O12Pm6W in #148 / DFT (r2SCAN) / valence-band separation E_v1 − E_v2: 0.00 eV